- gas-phase ligand exchange Ir(hfac)(CO)2 + Si2H6 → IrH(CO)2 + CF3C(O)CHC(CF3)OSiH2SiH3, hfac: hexafluoroacetylacetonate: PBE0-D3(BJ)//ωB97X-D3(BJ) (remark: not checked against measurements) 298 K reaction enthalpy 149.5 kJ mol⁻¹
- a-HfOF2, reaction Hf* + 4 F* + 3 Sn(acac)2(g) → Hf vacancy + HfF(acac)3(g) + 3 SnF(acac)(g) at a top Hf atom (originally bonded to 6 F), 1.39 nm² cell: RPBE//r2SCAN+rVV10 (remark: r2SCAN+rVV10 missed its lab check on which materials etch; one site of one small amorphous model) overall reaction energy, normalised to the number of atoms removed 0.04 eV